Simulation summary

formula, space group, case, functional, calculated Eg [eV]
LaTaFe4Si4, "C2/m, No. 12", -, PBEsol, 0.0
NbMoS2Se2, -, nanosheet, PBE, 0.0